Simulation summary

vdW-DF-C09 predicts that Rh3TaZn2 [P4/mmm] (remark: doubtful: it includes the strain energy of another functional's geometry) has a formation energy of -0.56 eV/atom.
PBEsol predicts that AgLaO [P4/nmm] has a volume of 20.6 Å³/atom.
HSE06 gives AsHf2PRh2 [P-4m2] a calculated band gap of 1.29 eV.
PBEsol gives F4La2S2Sr [I4/mmm] a bulk modulus of 93 GPa.
EAM (force field) predicts that Ni2Ta3 [I4/mmm] (remark: without LO-TO splitting) has a highest zone-center phonon frequency of 216 cm-1.
mTASK gives thortveitite-type Sc2Ge2O7 [C2/m] (+3% biaxial strain in the (100) plane) a calculated smallest direct gap of 5.892 eV.
PBEsol gives Al2GeTe [I-42d] (+1.5% shear strain between [100] and [001]) (remark: doubtful) a static dielectric constant of 14.2.
PBEsol gives Ti2CSi [Pmc21] a lowest optical phonon at the zone centre (negative if imaginary) of 208.1 cm⁻¹.